DFT results

PBEsol gives TiWC2 (space group R3m) a volume of 10.1 Å³/atom.
PBEsol gives rhombohedral indium chromium oxide (InCrO₂) (space group R3̄m) an elastic constant C13 of 64.68 GPa, an elastic constant C33 of 251.8 GPa, an elastic constant C44 of 35.34 GPa, a largest spin moment on one atom of 2.468 μB, a Poisson's ratio (Hill average) of 0.312 and a longitudinal speed of sound in a polycrystal of 5.693 km/s.
LDA gives Y2Ge2O7 (space group C2/m) (-1% biaxial strain in the (001) plane) an energy relative to the unstrained cell of 1.590 meV/atom and a mean in-plane stress, positive in tension of -1.902 GPa.
WC gives tetragonal Zr-Mo compound Zr₄Mo (space group I4/m) (lattice parameters set to Ti₄Mo values) a density of states within about 0.2 eV of the Fermi level of 1.075 states/eV per atom.
HSE06 gives cubic Co-Fe compound CoFe₇ (space group Fm3̄m) a density of states within about 0.2 eV of the Fermi level of 0.656 states/eV per atom, a spin polarisation near the Fermi level of -63.50 % and a largest spin moment on one atom of 3.186 μB.
LAK gives orthorhombic TaNb₃AsP₃ (space group Pmm2) (remark: doubtful: it includes the strain energy of another functional's geometry) an energy of formation of -0.93 eV/atom.
PET-OMat-S (machine-learned potential) gives tetragonal Hf-Co compound Hf₂Co (space group I4/mcm) a shear modulus (Hill average) of 28.10 GPa, a Young's modulus (Hill average) of 78.73 GPa, an elastic constant C11 of 187.5 GPa, an elastic constant C12 of 150.7 GPa, an elastic constant C13 of 87.76 GPa and an elastic constant C33 of 180.0 GPa.
vdW-DF2 predicts that La2Ga2TeSe3 (space group Pm) has an energy of formation of -1.40 eV/atom.
LDA gives monoclinic niobium vanadium boride (NbVB₈) (space group C2/m) (pressurized to 12 GPa) a density of states within about 0.2 eV of the Fermi level of 0.303 states/eV per atom.
HSE06 gives trigonal gallium lead oxide (GaPbO₃) (space group P3̄1m) a theoretical band gap of 0.80 eV.
PET-OMat-S (machine-learned potential) predicts that orthorhombic Y₂Mn₂IrRuGe₄ (space group C222) has an energy of formation of -0.62 eV/atom.
PBEsol predicts that monoclinic SnPbSSe (space group Cm) has a transverse speed of sound in a polycrystal of 2.045 km/s and an elastic Debye temperature of 228.3 K.
MACE-MPA-0 (machine-learned potential) predicts that monoclinic nickel cadmium antimonide (Ni₄CdSb) (space group C2/m) has an energy of formation of 0.03 eV/atom.
PET-OMAD-S (machine-learned potential) predicts that Ru2CuAl6 (space group P-3m1) (remark: without LO-TO splitting) has a top optical phonon of 317 cm-1.
PET-OMat-S (machine-learned potential) gives trigonal Ti-Rh-Al compound Ti₂RhAl₃ (space group P3m1) a lowest optical phonon at the zone centre (negative if imaginary) of 38.12 cm⁻¹.
HISS predicts that MnCo (space group Pm-3m) has a theoretical band gap of 0.00 eV.